Calculated properties

With r2SCAN+rVV10 with HSE06 band edges, we obtain for cubic VH₂ (111) deposited on cuprite Cu₂O (111) (remark: this method failed a lab check: a barrier's change between two metals on one substrate) an n-type SBH of 0.66 eV and a p-type SBH of 1.29 eV.

Calculations on a film of tetragonal Zr₃GeO₈ (001) on orthorhombic NiSi (001) with r2SCAN+rVV10 (remark: this method missed its lab check) yield an optical dielectric constant of the film along the surface normal of 4.56.

With r²SCAN, we obtain for a crystalline PtW/amorphous Al₂O₃ stack, with 2 O/nm² at the interface (remark: a learned potential made the glass; this method failed its lab check) an EWF of 5.015 eV.

With r²SCAN, we obtain for the H-terminated diamond (110)–InBi interface a γ_int of -0.43 J/m2.

Calculations on a film of orthorhombic RuP₂ (101) on cubic CoAl₂O₄ (100) with r2SCAN+rVV10 yield an ideal work of separation (W_sep) of 2.20 J/m2, a shortest interatomic distance across the interface of 1.64 Å and an interfacial dipole shift of -1.11 eV.

Calculations on the 6H-SiC (000-1)–ScSi interface with r2SCAN with HSE06 band edges (remark: this method failed its lab check) yield an n-type SBH of 1.60 eV and a p-type SBH of 1.31 eV.

Calculations on the In₀.₃₇₅Al₀.₅₆₂₅Ga₀.₀₆₂₅As₀.₂₅Sb₀.₇₅–In₀.₈₁₂₅Ga₀.₁₈₇₅As₀.₇₅Sb₀.₂₅ heterointerface, strained to GaSb (001) with HSE06 + spin-orbit coupling yield a conduction-band offset (In₀.₈₁₂₅Ga₀.₁₈₇₅As₀.₇₅Sb₀.₂₅ minus In₀.₃₇₅Al₀.₅₆₂₅Ga₀.₀₆₂₅As₀.₂₅Sb₀.₇₅) of -1.049 eV, a valence-band offset (In₀.₃₇₅Al₀.₅₆₂₅Ga₀.₀₆₂₅As₀.₂₅Sb₀.₇₅ minus In₀.₈₁₂₅Ga₀.₁₈₇₅As₀.₇₅Sb₀.₂₅) of 0.107 eV, a computed Eg(In₀.₃₇₅Al₀.₅₆₂₅Ga₀.₀₆₂₅As₀.₂₅Sb₀.₇₅) of 1.095 eV and a computed Eg(In₀.₈₁₂₅Ga₀.₁₈₇₅As₀.₇₅Sb₀.₂₅) of 0.153 eV.

With dielectric-dependent PBE0, we obtain for a film of amorphous Ta₀.₆Y₀.₄O₂.₁ on 4H-SiC (remark: a learned potential made the glass) a computed band gap of the dielectric of 5.758 eV.

With HSE, we obtain for bismuth sitting on germanium or silicon sites where the SiO₂ layer meets the underlying Si₀.₅Ge₀.₅(001) (1.62×10¹⁴ atoms/cm²) (remark: an idealized interface; this method failed its lab check) a ΔE_seg (Si₀.₅Ge₀.₅ bulk → interface) of 0.00 eV.

With r2SCAN+rVV10 with HSE06 band edges, we obtain for the half-Heusler YNiSb (110)/orthorhombic LaGaO₃ (001) heterointerface a valence-band offset (YNiSb minus LaGaO₃) of 3.70 eV and a conduction-band offset (YNiSb minus LaGaO₃) of -1.40 eV.

Calculations on a film of hexagonal InGaO₃ (0001) on orthorhombic Si₂N₂O (100) with r2SCAN+rVV10 yield a shortest interatomic distance across the interface of 1.69 Å.

Calculations on a film of trigonal HfTe₂ (0001) on α-Pa (101) with r2SCAN+rVV10 yield an ideal work of separation (W_sep) of 1.37 J/m2, a shortest interatomic distance across the interface of 3.12 Å and a contact potential difference Φ(HfTe₂) − Φ(Pa) of 1.30 eV.

Calculations on Si0.96875Sn0.03125/Si0.15625Ge0.84375 on Ge(001) with HSE06 + spin-orbit coupling yield a conduction-band offset (Si₀.₁₅₆₂₅Ge₀.₈₄₃₇₅ minus Si₀.₉₆₈₇₅Sn₀.₀₃₁₂₅) of 0.725 eV, a valence-band offset (Si₀.₉₆₈₇₅Sn₀.₀₃₁₂₅ minus Si₀.₁₅₆₂₅Ge₀.₈₄₃₇₅) of -0.381 eV, a computed Eg(Si₀.₉₆₈₇₅Sn₀.₀₃₁₂₅) of 0.500 eV and a computed Eg(Si₀.₁₅₆₂₅Ge₀.₈₄₃₇₅) of 0.844 eV.

With a dielectric-dependent hybrid + spin-orbit coupling, we obtain for the β-Al₁.₂₅Ga₀.₇₅O₃–β-Al₀.₂₅Ga₁.₇₅O₃ heterointerface, strained to β-Al₀.₅Ga₁.₅O₃ (−201) a conduction-band offset (β-Al₀.₂₅Ga₁.₇₅O₃ minus β-Al₁.₂₅Ga₀.₇₅O₃) of -0.882 eV, a computed Eg(β-Al₁.₂₅Ga₀.₇₅O₃) of 6.515 eV and a computed Eg(β-Al₀.₂₅Ga₁.₇₅O₃) of 5.361 eV.

Calculations on the monoclinic TiS₃ (001)/rock-salt KI (100) heterointerface with r2SCAN+rVV10 with HSE06 band edges yield a valence-band offset (TiS₃ minus KI) of 0.26 eV and a conduction-band offset (TiS₃ minus KI) of -3.37 eV.

Calculations on a film of hexagonal Cd (0001) on cubic ZrO₂ (111) with r2SCAN+rVV10 (remark: this method failed a lab check: work of separation) yield an ideal work of separation (W_sep) of 0.46 J/m2.

With r2SCAN+rVV10, we obtain for a film of hexagonal ZrB₂ (10-11) on skutterudite CoSb₃ (110) a shortest interatomic distance across the interface of 1.97 Å.

With r2SCAN+rVV10 with HSE06 band edges, we obtain for a bilayer with BiOBr on top of Bi₂Se₃ (remark: this method failed a lab check: barrier for holes) a valence-band offset (Bi₂Se₃ minus BiOBr) of 1.576 eV.

With r2SCAN with HSE06 band edges, we obtain for RhSi on Si(001), with segregated Sr (remark: this method failed its lab check) an n-type SBH of 0.48 eV and a p-type SBH of 0.64 eV.

With r2SCAN+rVV10, we obtain for P2/c NiWO4(120) on Pnnm FeP2(010) an ideal work of separation (W_sep) of 0.77 J/m2, a shortest interatomic distance across the interface of 1.59 Å and an interfacial dipole shift of -0.15 eV.

With r2SCAN+rVV10, we obtain for a film of rhombohedral Al₂O₃ (0001) on cubic RuAl (111) (remark: this method missed its lab check) an optical dielectric constant of the film along the surface normal of 3.09.

Calculations on a film of cubic GaSb (100) on tetragonal Cu₂ZnSiTe₄ (001) with r2SCAN+rVV10 yield an ideal work of separation (W_sep) of 1.15 J/m2, a shortest interatomic distance across the interface of 2.50 Å and an interfacial dipole shift of 0.47 eV.

Calculations on P42/mnm CoF2(100) on P21/c Ca3WO6(010) with r2SCAN+rVV10 yield an ideal work of separation (W_sep) of 1.76 J/m2, a shortest interatomic distance across the interface of 1.90 Å and an interfacial dipole shift of 0.88 eV.

Calculations on a Pt (110) contact to ML SnSe with r2SCAN+rVV10 with HSE06 band edges (remark: the sheet didn't stay whole; this method failed a lab check: a barrier's change between two contacts, against spectra) yield an n-type SBH of 0.684 eV and a p-type SBH of 0.861 eV.

With r2SCAN+rVV10, we obtain for a film of cubic HfB₁₂ (110) on orthorhombic RuSb₂ (110) (remark: this method failed a lab check: work of separation) an ideal work of separation (W_sep) of 1.69 J/m2.

With r2SCAN+rVV10 with HSE06 band edges, we obtain for F-43m GaSb(100) on P4/nmm SnO(001) a valence-band offset (GaSb minus SnO) of 0.53 eV and a conduction-band offset (GaSb minus SnO) of 0.90 eV.

Calculations on a film of NiAs-type RhTe (10-10) on hexagonal Nb₂AlC (0001) with r2SCAN+rVV10 yield an ideal work of separation (W_sep) of 3.47 J/m2, a shortest interatomic distance across the interface of 2.50 Å and a contact potential difference Φ(RhTe) − Φ(Nb₂AlC) of -0.03 eV.

With r²SCAN, we obtain for a BiZn/amorphous HfO₂ stack (remark: a learned potential made the glass; this method failed a lab check: effective work function on HfO₂) an EWF of 4.047 eV.

Calculations on fcc Au (111) deposited on monoclinic ScNbO₄ (010) with r2SCAN+rVV10 with HSE06 band edges (remark: this method failed a lab check: a barrier's change between two metals on one substrate) yield an n-type SBH of 1.75 eV and a p-type SBH of 3.38 eV.

With r2SCAN+rVV10, we obtain for a film of rhombohedral MoS₂ (0001) on hexagonal Al₅C₃N (0001) an ideal work of separation (W_sep) of 0.78 J/m2, a shortest interatomic distance across the interface of 2.59 Å and an interfacial dipole shift of 0.95 eV.

Calculations on a film of amorphous Sc₀.₈Si₀.₂O₁.₁₆N₀.₂₉ on GaN with r2SCAN with hybrid band edges (remark: a learned potential made the glass; this method failed a lab check: barrier for electrons) yield a conduction band discontinuity (Sc₀.₈Si₀.₂O₁.₁₆N₀.₂₉ minus GaN) of 1.91 eV.

Calculations on the orthorhombic Ge₂ON₂ (010)/cubic PbSe (100) heterointerface with r2SCAN+rVV10 with HSE06 band edges yield a valence-band offset (Ge₂ON₂ minus PbSe) of -2.05 eV.